polar orthorhombic (Pca21) HfO2 with Y on 3.12% of the cation sites and H on 1.56% of the anion sites, stress-free, one quasi-random Hf31YO63H cell, uniform polarization reversal with the polar and spacer layers swapping roles
functional: DFT-r2SCAN
remark: the same calculation in r2SCAN+rVV10 missed its lab check; another path to the same state is lower; real films switch at far lower fields
intrinsic coercive field from the path's steepest slope (forward): 15.6 MV/cm
intrinsic coercive field from the path's steepest slope (backward): 15.2 MV/cm

zincblende Si0.5Ge0.5 (space group F-43m), Co(Si) defect, an ordered alloy, charge 0, spin 1/2, about C3v symmetry, nucleus: Ge with 3 Si at 2.39 to 2.41 Å and 1 Co at 2.40 Å, 2.4 Å from the atom with the most spin, mean of 3 alike
functional: r2SCAN on HSE06 geometries
remark: may be spin-contaminated; the isotropic part lacks core polarization
isotropic ⁷³Ge hyperfine coupling a: 13.3 MHz
axial ⁷³Ge hyperfine coupling b (A∥ = a + 2b): 5.96 MHz

adsorbed HCOO on Ir(111) with preadsorbed PF3 at 2.9 per nm², supercell area of 1.03 nm²
functional: RPBE//rev-vdW-DF2
remark: the same calculation in rev-vdW-DF2 missed its lab check on clean surfaces
formation energy (against H2O(g), CH4(g) and H2(g)): 2.19 eV
change in adsorption energy from the clean surface (positive if weaker): 0.16 eV

unfunctionalized GaN(10-10), ordered monolayer of the carboxylic acid C3H6O2 (R-COOH → RCOO* + H*, R = ethyl, H* on a surface anion), areal density 4.06 nm⁻², 2-molecule supercell
functional: optB88-vdW on rev-vdW-DF2 geometries
remark: not checked against measurements
reaction energy per molecule (from the uncoated surface and the gas, negative if favourable): -3.43 eV

hydroxylated anatase TiO2(001) at a terminal OH coverage of 4.7 nm⁻², surface O atom (bonded to Ti, and to Ti of the adsorbate; accepting an H bond from O; 0.1 Å below the adsorbate-free surface's top heavy atom; one of 2 alike) beside the adsorbed product of the step O-H* + O-Ti(NEtMe)3* → (O)2Ti(NEtMe)2* + HNEtMe (earlier: Ti(NEtMe)4 binds at O-H and loses NEtMe as HNEtMe), surface coverage 0.78 nm⁻²
functional: r2SCAN ΔSCF on r2SCAN+rVV10 geometries
remark: its lab check passed, but had no case like this; the real surface's full reconstruction is left out; the product may have lower forms
core-level O 1s binding energy (from the vacuum level of the adsorbate-free surface, calibrated to one measured line): 535.77 eV
core-level O 1s binding-energy shift (relative to the substrate's own line): 0.12 eV
initial-state part of the O 1s shift (relative to the substrate's own line): -0.17 eV
final-state (screening) part of the O 1s shift (relative to the substrate's own line): 0.29 eV

otherwise H-covered Si(110), loss peak (mostly the Si-H stretch of SiH bonded to three Si) in the infrared difference spectrum (after less before, reacting groups only, field normal to the surface, 20 cm-1 line width) of the step SiHCl3(g) → SiHCl2* + Cl* (at two bonded surface atoms (bare Ge and bare Ge)), 1.3 nm² cell
functional: r2SCAN+rVV10
remark: not checked against measurements; the product may have lower forms
infrared intensity lost (per cell, as that of one line of the same height): 15 km/mol

alpha-Al2O3 (space group R-3c), F on O's site next to Zn on Al's site, charge +1, spin 1/2, about C1 symmetry, nucleus: O with 3 Al at 1.84 to 1.95 Å and 1 Zn at 1.91 Å, 2.78 Å from the atom with the most spin
functional: DFT-HSE06
net p spin on the atom (in its PAW sphere): 0.026 electrons

rutile SnO2 (space group P42/mnm), Cu on Sn's site, charge 0, spin 3/2, about C2v symmetry, nucleus: O with 1 Cu at 2.08 Å and 2 Sn at 2.22 Å, 2.08 Å from the atom with the most spin
functional: DFT-HSE06
remark: the ground state is unsure
net p spin on the atom (in its PAW sphere): 0.772 electrons